MgPb4Se4Te in I4mm, No. 107 by DFT (PBEsol) → average electron effective mass 0.19 m0
MgZn4STe4 in I-4m2, +4.5% uniaxial strain along [110], other dimensions held by DFT-LDA → average electron effective mass 0.09 m0